First-principles data

Formula  Symmetry  Case  Theory  Computed E_g [eV]
tetragonal perovskite lead titanium oxide  -  ε_biax = +2% in the (110) plane  TPSSh  2.63
Ba2SrO3  P-3m1, no. 164  -  SCAN  2.73